Computed values

r²SCAN+rVV10 with HSE06 band edges gives a WSe2 (0001) [P6_3/mmc]/BP (111)B [F-43m] stack a valence band lineup (film measured from the substrate) of 0.88 eV and a conduction band lineup (film measured from the substrate) of 0.34 eV.